PBEsol predicts that a (110) slab of CaBa$_3$ (about 14 Å thick, with Eu for the outermost Ba) has a mean nearest-neighbor separation of 3.834 Å, a thickness d from the bottommost to the topmost atom of 9.600 Å and a distance from a substituted site to the nearest host atom in the film of 3.764 Å.
r²SCAN gives a (001) slab of orthorhombic Zn$_2$AgLa (Pnma) (15.3 Å film) a mean nearest-neighbor separation of 2.732 Å, a film thickness t from the outermost nuclear positions of 13.60 Å and a shortest nearest-neighbor distance of 2.557 Å.
r²SCAN gives the (11-20) surface of NaZrS2 (R-3m) (5.4 Å film) a mean nearest-neighbor separation of 2.582 Å, a film thickness t from the outermost nuclear positions of 4.063 Å and a shortest nearest-neighbor distance of 2.487 Å.
r²SCAN predicts that a (001) slab of tetragonal YGe (I4$_1$/amd) (21.3 Å film) has a mean nearest-neighbor separation of 2.881 Å, a film thickness t from the outermost nuclear positions of 18.98 Å and a shortest nearest-neighbor distance of 2.754 Å.